Simulation summary

Within HSE06, monoclinic Mg4ZnCdO6 (magnesium zinc cadmium oxide) [C2, #5] is found to have an atomic volume of 10 Å³/atom.

Within HSE06, monoclinic BeAs2 (beryllium arsenide) [P21/c, #14] (at 5 GPa) is found to have an a-axis length of 8.458 Å, a lattice parameter b of 7.118 Å, a lattice parameter c of 7.357 Å, a crystal density of 4.881 g/cc, an average nearest-neighbor distance ⟨dNN⟩ of 2.184 Å and an average As-site bond length (4 nearest neighbors) of 2.296 Å.

Na2SrMnP2O8 [P-3m1] (on the lattice of Na2BaMnP2O8) was studied in r²SCAN, where its magnetization M equals 0.4 μB per atom.

Ca2TiSnPN3 [Pm] (-1.2% biaxial strain in the (001) plane) was studied in r²SCAN, where its E(ε) − E(0) equals 3.176 meV per atom and its ⟨σ∥⟩ (tension positive) equals -2.693 GPa.

Within HSE06, tetragonal VZnGa2 intermetallic [I-4m2, #119] (+1.2% uniaxial strain along [001]) is found to have a theoretical band gap of 0.0 eV.

trigonal ZnO (zinc oxide) [P3m1, #156] was studied in PBEsol, where its hole effective mass mh* harmonically averaged over directions equals 0.391 m_0 and its median energy of optical transitions equals 5.946 eV. When ZnO (wurtzite, P63mc) is measured, the hole mass is 0.59 m_e (single value).

Within r²SCAN, tetragonal TiNb9 intermetallic [P4/mmm, #123] is found to have an a-axis length of 3.299 Å, a lattice parameter c of 16.42 Å, a crystal density of 8.215 g/cc and an average nearest-neighbor distance ⟨dNN⟩ of 2.843 Å.

tetragonal Mg5RhCu intermetallic [P4/mmm, #123] was studied in LDA, where its theoretical band gap equals 0.0 eV.

CsCl-type TiRu was studied in AM05, where its reflectivity at 589 nm equals 61.61 %, its n(589 nm) equals 5.761, its k (589 nm) equals 3.784, its n(193 nm) equals 0.852 and its k (193 nm) equals 2.884.

triclinic HgGaBr4 (mercury gallium bromide) [P-1, #2] (+1.5% biaxial strain in the (001) plane) was studied in rev-vdW-DF2, where its atomic volume equals 32 Å³/atom.

Within GFN1-xTB (tight binding), trigonal WMo3S7Se [P3m1, #156] (remark: doubtful: it relaxed to a cell whose proportions differ from the given one's by over 8%) is found to have an atomic volume of 18 Å³/atom.

cubic Sr2UCdO6 (strontium uranium cadmium oxide) [Fm-3m, #225] was studied in CHGNet 0.3.0 (machine-learned potential), where its atomic volume equals 16 Å³/atom.